W2As3 (C2/m)
functional: DFT (r2SCAN)
formation energy from the elements: -0.1 eV per atom

CaSb4Te7 (P-3m1, No. 164)
functional: vdW-DF3-opt2
formation energy from the elements: -0.4 eV per atom

Pd, spin polarisation off
functional: DFT (r2SCAN)
formation energy from the elements: 0.0 eV per atom

CeTeO5 (C2/c)
functional: DFT (r2SCAN)
formation energy from the elements: -2.1 eV per atom

RbAuI3 (C2/m)
functional: r2SCAN+rVV10
formation energy from the elements: -0.8 eV per atom

SrSn3S4 (Pm)
functional: r2SCAN+rVV10
formation energy from the elements: -1.0 eV per atom

HgNi3O6 (C2/m, No. 12)
functional: DFT (r2SCAN)
formation energy from the elements: -0.9 eV per atom

La2SbI2 (R-3m, No. 166)
functional: r2SCAN+rVV10
formation energy from the elements: -1.6 eV per atom